Ni₆CuAl [P4/mmm, No. 123]
functional: r2SCAN meta-GGA
ΔE_f: -0.17 eV/atom

V12MnSn3 [Pmmm]
functional: r2SCAN meta-GGA
ΔE_f: -0.09 eV/atom

DyTl [Pm-3m, No. 221]
functional: r2SCAN meta-GGA
ΔE_f: -0.45 eV/atom

vanadium(IV) sulfide [R-3m, No. 166]
functional: r²SCAN+rVV10
ΔE_f: -1.03 eV/atom

Sr₂In₆Sn [P-3m1, No. 164]
functional: r2SCAN meta-GGA
ΔE_f: -0.40 eV/atom

K₄ScNp₃S₈ [R-3m, No. 166]
functional: r²SCAN+rVV10
ΔE_f: -1.96 eV/atom

CuI3 [P-1]
functional: r²SCAN+rVV10
ΔE_f: -0.09 eV/atom

BaAg(SO₄)₂ [P-1, No. 2]
functional: r2SCAN meta-GGA
ΔE_f: -1.71 eV/atom

Pu3PbH [Pm-3m]
functional: r2SCAN meta-GGA
ΔE_f: -0.55 eV/atom

PdIrSbO₆ [P-31c, No. 163]
functional: r2SCAN meta-GGA
ΔE_f: -0.92 eV/atom

Y₆Co₂Pt [Immm, No. 71]
functional: r2SCAN meta-GGA
ΔE_f: -0.33 eV/atom

Ag₂GeO₄ [Fddd, No. 70]
functional: r2SCAN meta-GGA
ΔE_f: -0.79 eV/atom

CdI2 [P3m1]
functional: r²SCAN+rVV10
ΔE_f: -0.71 eV/atom
measured: CdI2 (phase not stated): formation enthalpy = -48.4 kcal/mol (298 K)

LaMg3Pd2 [P6/mmm]
functional: r2SCAN meta-GGA
ΔE_f: -0.55 eV/atom

Ti₈Ni₃Ru [P4/mmm, No. 123]
functional: r2SCAN meta-GGA
ΔE_f: -0.34 eV/atom

SrAu₂Zn₅ [Immm, No. 71]
functional: r2SCAN meta-GGA
ΔE_f: -0.34 eV/atom

LiCuHfSe₃ [P2₁/m, No. 11]
functional: r2SCAN meta-GGA
ΔE_f: -1.19 eV/atom

Y₃BiSe [Pnma, No. 62]
functional: r²SCAN+rVV10
ΔE_f: -1.26 eV/atom

Mo₂NiP [C2/m, No. 12]
functional: r2SCAN meta-GGA
ΔE_f: -0.42 eV/atom

Li₂Cr₅(PO₄)₄ [P-1, No. 2]
functional: r²SCAN+U
ΔE_f: -2.33 eV/atom

Cs₂RbRuF₆ [Fm-3m, No. 225]
functional: r2SCAN meta-GGA
ΔE_f: -2.63 eV/atom

C₈H₉BCuF₆N₄ [P4/nbm, No. 125]
functional: r²SCAN+rVV10
ΔE_f: -0.76 eV/atom

CsRb₂LaI₆ [R3, No. 146]
functional: r²SCAN+rVV10
ΔE_f: -1.71 eV/atom

Ca3Ga4 [Immm]
functional: r2SCAN meta-GGA
ΔE_f: -0.55 eV/atom

Ra₂PaP₃ [C2/m, No. 12]
functional: r²SCAN+rVV10
ΔE_f: -1.22 eV/atom

ScMg2Ni [Cmcm]
functional: r2SCAN meta-GGA
ΔE_f: -0.17 eV/atom

Ca2RhIr3P4 [P-4m2]
functional: r2SCAN meta-GGA
ΔE_f: -0.97 eV/atom

Sc4AuZnC2 [P-6m2]
functional: r2SCAN meta-GGA
ΔE_f: -0.58 eV/atom

Ag3Zn6Ga2 [C2/m]
functional: r2SCAN meta-GGA
ΔE_f: 0.06 eV/atom

AuInO₂ [R-3m, No. 166]
functional: r2SCAN meta-GGA
ΔE_f: -1.17 eV/atom

Ag₄ICl₃ [I-42m, No. 121]
functional: r²SCAN+rVV10
ΔE_f: -0.50 eV/atom

Na3Sr2TaO6 [C2/m]
functional: r2SCAN meta-GGA
ΔE_f: -2.65 eV/atom